Simulation summary

r2SCAN meta-GGA predicts that Li6Ir2O7 (P-1) has a per-atom electron population of the occupied Ir(5d) states of 6.7, a band center ε_5d − E_VBM of occupied Ir states of -4.08 eV, a per-atom electron population of the occupied O(2p) states of 5.1 and a band center ε_2p − E_VBM of occupied O states of -4.23 eV.
r2SCAN+rVV10 gives C26H28Cl2CuN4Se4 (P-1) a per-atom electron population of the occupied N(2p) states of 3.6, a band center ε_2p − E_VBM of occupied N states of -4.98 eV, a per-atom electron population of the occupied H(1s) states of 0.7, a band center ε_1s − E_VBM of occupied H states of -6.24 eV, a per-atom electron population of the occupied Cu(3d) states of 9.3 and a band center ε_3d − E_VBM of occupied Cu states of -2.42 eV.
r2SCAN meta-GGA gives Nb2Mn21B6 (Fm-3m) a per-atom electron population of the occupied Nb(4d) states of 4.4, an occupied Nb 4d band center relative to the Fermi level of -2.23 eV, a per-atom electron population of the occupied Mn(3d) states of 5.7, an occupied Mn 3d band center relative to the Fermi level of -2.57 eV, a per-atom electron population of the occupied B(2p) states of 2.9 and an occupied B 2p band center relative to the Fermi level of -3.81 eV.
r2SCAN meta-GGA gives Y2ZrAlN (P4/mmm) a per-atom electron population of the occupied Y(4d) states of 2.0, an occupied Y 4d band center relative to the Fermi level of -2.33 eV, a per-atom electron population of the occupied Zr(4d) states of 2.8, an occupied Zr 4d band center relative to the Fermi level of -2.10 eV, a per-atom electron population of the occupied Al(3p) states of 2.4 and an occupied Al 3p band center relative to the Fermi level of -1.96 eV.
r2SCAN+rVV10 gives C30H24N4 (P-1) a per-atom electron population of the occupied C(2p) states of 2.7, a band center ε_2p − E_VBM of occupied C states of -5.79 eV, a per-atom electron population of the occupied H(1s) states of 0.7, a band center ε_1s − E_VBM of occupied H states of -6.92 eV, a per-atom electron population of the occupied N(2p) states of 3.5 and a band center ε_2p − E_VBM of occupied N states of -5.67 eV.
r2SCAN meta-GGA gives Ti3Rh4Sn (Pmma) a per-atom electron population of the occupied Ti(3d) states of 2.7, an occupied Ti 3d band center relative to the Fermi level of -2.57 eV, a per-atom electron population of the occupied Rh(4d) states of 8.4, an occupied Rh 4d band center relative to the Fermi level of -3.23 eV, a per-atom electron population of the occupied Sn(5s) states of 1.3 and an occupied Sn 5s band center relative to the Fermi level of -8.91 eV.
r2SCAN meta-GGA predicts that Ce2Pt4BeSi3 (P-4m2) has a per-atom electron population of the occupied Ce(5d) states of 2.3, an occupied Ce 5d band center relative to the Fermi level of -2.91 eV, a per-atom electron population of the occupied Ce(4f) states of 1.1, an occupied Ce 4f band center relative to the Fermi level of -0.44 eV, a per-atom electron population of the occupied Pt(5d) states of 8.9 and an occupied Pt 5d band center relative to the Fermi level of -4.22 eV.
r2SCAN meta-GGA gives Sc6RhAs2 (P-62m) a per-atom electron population of the occupied Sc(3d) states of 1.9, an occupied Sc 3d band center relative to the Fermi level of -1.89 eV, a per-atom electron population of the occupied Rh(4d) states of 8.4, an occupied Rh 4d band center relative to the Fermi level of -3.05 eV, a per-atom electron population of the occupied As(4s) states of 1.6 and an occupied As 4s band center relative to the Fermi level of -11.62 eV.